Simulation summary

* TlFeS2 (C2/m): HSE (remark: not the ground state; doubtful: it relaxed to a cell whose proportions differ from the given one's by over 8%) average DOS within approximately ±0.4 eV of the Fermi level 0.268 states/eV per atom
* AuAg5 (P4/mmm): DFT-LDA (remark: doubtful: it includes the strain energy of another functional's geometry) formation energy from the elements 0.01 eV atom⁻¹